Formula & Method & Remark & Minimum adatom–Ti distance at the TS of the lowest-barrier hop [Å] & Height above the topmost atom of the clean surface at the saddle point of the lowest-barrier hop [Å] & Absolute value of the Hirshfeld-projected spin moment on the adatom, easiest-hop TS [Bohr magnetons] \\
\hline
single W atom adsorbed on the Ti(0001) surface at a biaxial tensile strain of 3% & PBEsol & functionals disagree on its spin & 2.32 & 1.45 & 0.02 \\